DFT results

VNa3H6 in R-3 by DFT-r2SCAN => density 1.784 g/cm³, mean distance to the nearest neighbour 1.931 Å, lattice constant a 5.528 Å, lattice constant c 13.29 Å, mean distance from the V site to its 6 nearest neighbours 1.780 Å
GeSe2 in P63mc, biaxial ε_∥ = -3%, (0001) plane by DFT-r2SCAN => density of states within about 0.2 eV of the Fermi level 0.200 states/eV per atom